Computed values

[r2SCAN meta-GGA] amorphous indium-zinc oxide (1:5 In:Zn), Zn atom (bonded to 5 O; to 4 O without the defect; 3.63 Å from the defect) at an O vacancy (charge +2; the missing O was bonded to 4 Zn; nearest metals Zn at 2.1 Å, Zn at 2.4 Å, Zn at 2.5 Å, Zn at 3.1 Å and Zn at 3.2 Å) (remark: not checked against measurements; a learned potential made the glass; includes a lasting rearrangement of the glass; without the cell's charged background, about 0.2 eV higher per unit of positive charge; with the core hole its sign may differ): initial-state chemical shift of the Zn 1s binding energy from its mean in the defect-free film = -0.09 eV, initial-state ΔBE(Zn 1s) vs. the same atom without the defect = -0.08 eV
[r2SCAN meta-GGA] zinc-blende gallium monoarsenide (#216), interstitial boron atom, defect charge of -1: B self-force constant along the softest principal axis = 11.4 eV/Å², on-site force constant of B along the intermediate principal axis = 14.8 eV/Å², on-site IFC of B (stiffest axis) = 16.6 eV/Å²
[r2SCAN+rVV10] bare monoclinic ZrO2(-111), surface O atom (bonded to 2 Zr, and to Si of the adsorbate; 0.1 Å above the adsorbate-free surface's top heavy atom) beside intact adsorbed SiH2Cl2, coverage 0.75 per nm² (remark: at best metastable, as a reacted form is lower): d_min(O–Zr) = 2.13 Å, d_max(O–Zr) = 2.26 Å, interatomic distance of the O-Si bond (substrate to adsorbate) = 1.64 Å
[r2SCAN meta-GGA] Hf at the [1-10] Σ19 (116) symmetric tilt grain boundary in bcc Mo, solute on the most highly compressed Mo site, 0.61 nm² of boundary per solute atom (remark: this method missed its lab check): E_seg relative to a substitutional site in bulk Mo (negative if bound) = 0.83 eV
[r2SCAN meta-GGA] Pd2Si (dipalladium silicide) (#189), V_Pd–He complex, energetically preferred site on the Pd sublattice (remark: not checked against measurements): log10 of the vacancy concentration per host atom required to trap 50% of the He at 100 °C = -19.3, log10 of the vacancy concentration per host atom required to trap 50% of the He at 400 °C = -11.0, log10 of the vacancy concentration per host atom required to trap 50% of the He at 800 °C = -7.1
[harmonic transition-state theory on RPBE//rev-vdW-DF2] reaction SiH2Cl2* → SiHCl2* + H* on Si-terminated C54-TiSi2(111) precovered with 3.9 (Cp) per nm², periodic surface cell of 1.82 square nanometres (remark: the layer has a lower arrangement that the search missed; the barrier may be too high, as the path starts above the reactants' lowest state; the surface itself rearranges; the layer rearranges into a higher form than its reference, and a lower one may exist; the saddle is mainly another motion than the bond's breaking; the reactant is unbound in this method, so this means little): log10 of the forward rate coefficient in s⁻¹ at 200 °C = -8.1, log10 of the forward rate coefficient in s⁻¹ at 300 °C = -4.8, log10 of the forward rate coefficient in s⁻¹ at 400 °C = -2.4
[PBE0-D3(BJ)//ωB97X-D3(BJ)] gas-phase ligand exchange PtH(CH3)(cod) + SiH4 → PtH2(cod) + SiH3CH3, cod: 1,5-cyclooctadiene (remark: not checked against measurements): ΔH_rxn at 298 K = -41.6 kJ/mol
[G0W0@ωB97X-D3(BJ)//ωB97X-D3(BJ)] gaseous GaOBr, name: bromooxogallium (remark: not checked against measurements): ionisation energy of occupied level 2, counted from the highest, degenerate levels grouped = 11.9 eV, ionisation energy of occupied level 3, counted from the highest, degenerate levels grouped = 12.5 eV, ionisation energy of occupied level 4, counted from the highest, degenerate levels grouped = 15.2 eV, ionisation energy of occupied level 5, counted from the highest, degenerate levels grouped = 25.3 eV, ionisation energy of occupied level 6, counted from the highest, degenerate levels grouped = 25.7 eV, ionisation energy of occupied level 7, counted from the highest, degenerate levels grouped = 28.1 eV
[ωB97M-V//ωB97X-D3(BJ)] the gas-phase dissociative electron attachment e⁻ + La(NH2)(OEt)2 → La(OEt)2 + NH2⁻ (remark: not checked against measurements): 0 K thermochemical limit for the reaction = 3.27 eV
[B3LYP-D4/C-PCM] Si-N bond breaking by aqueous NH4⁺/HF2⁻ etchant in the Si nitride model cluster Si(NHSiH3)2(NH2)-NH2, extra explicit H2O: 3, etchant: 1 mol/L, preassociated, mechanism: associative (remark: this method missed its lab check; ωB97M-V's Si-N barriers are far below those from measured etch rates): G(top) − G(bottom) at 25 °C for the two points that set the ωB97M-V barrier = 21.5 kJ/mol
[LAK on r2SCAN geometries] amorphous Ga-Zn oxide (Ga:Zn = 1:5), Zn atom (neighbours O at 1.92, 1.94, 1.95 and 1.98 Å; nearest metal Zn at 2.90 Å; 4.97 Å from the defect) at an O vacancy holding one H (charge 0; as H on metal; the missing O was bonded to 1 Ga and 2 Zn; nearest metals Zn at 1.6 Å, Ga at 1.9 Å, Zn at 1.9 Å, Zn at 3.1 Å and Zn at 3.5 Å) (remark: a learned potential made the glass; it may ionize in a larger cell; this form is never the stable one in HSE06): s-channel spin population in the atom's projector augmented-wave sphere = 0.003 electrons, p-electron spin moment of the atom within its PAW sphere = 0.004 electrons, atomic d spin population ρd within the PAW radius = 0.003 electrons
[PBEsol ΔSCF on r2SCAN+rVV10 geometries] amorphous SiO2 slab with 2.1 –OSiMe3/nm² and 2.1 OH/nm² on its surface, C atom (in C6H10; bonded to 3 H and C; one of 2 alike) of reacted 3-hexyne (turned into C7H13 (with CH3 from the slab, on Si)), adsorbate coverage of 0.69 per nm² (remark: not checked against measurements; one small patch, and a learned potential made the glass; the surface is metastable, as it has a lower form; other products may be lower): core-level C 1s binding-energy shift (relative to C bonded to 3 H and C in gaseous hexyne) = -1.10 eV
[r2SCAN meta-GGA] an extra Rh atom in amorphous SiO2 of ordinary density, built by bond switching, charge 0, mean over cells' lowest sites (remark: not checked against measurements; the glass is a bond-switching model): heat of solution relative to bulk Rh = 3.73 eV, solution energy relative to a free Rh atom = -1.68 eV
[HSE06 hybrid DFT] w-aluminium nitride, carbon-for-nitrogen substitution next to a germanium-for-aluminum substitution, charge +1, spin 1/2, about Cs symmetry, nucleus: N with 4 Al at 1.88 to 1.93 Å, 3.09 Å from the atom with the most spin: smallest-magnitude principal value of the ¹⁴N hyperfine tensor = 2.77 MHz, ¹⁴N A-tensor eigenvalue of intermediate magnitude = 2.80 MHz, A(¹⁴N) principal value (largest in magnitude) = 12.9 MHz, core-polarization contribution to the ¹⁴N isotropic hyperfine coupling constant = -3.23 MHz
[one-shot HSE06 on r2SCAN+rVV10 orbitals and geometries] a free-standing (100) film of 6 cation layers cut from polar orthorhombic (Pca21) Hf0.5Zr0.5O2, polar axis c, Hf and Zr in alternate planes, 1×2 cell, bare, doped with 1 Mg for Hf and 1 O vacancy per 51 Å² cell, dopants in the second cation layer at the face with the lower vacuum level before doping (remark: not checked against measurements): Mg solution energy with rocksalt MgO as source and monoclinic HfO2 as sink = 0.668 eV per Mg
[r2SCAN ΔSCF on HSE06 geometries] SiO2 on Si0.5Ge0.5(001) strained to Si, O atom (bonded to 2 Si at 1.64 to 1.65 Å with an angle of 157°; 2.6 Å from the defect's centre; 2.2 Å into the amorphous SiO2 from the interface) at an O vacancy (charge 0; 3.0 Å into the amorphous SiO2 from the interface) in a stack (remark: atoms' shifts narrowly missed their lab check; one small model of the interface; the alloy is an ordered stand-in): O 1s BE shift vs. the same atom without the defect = -0.29 eV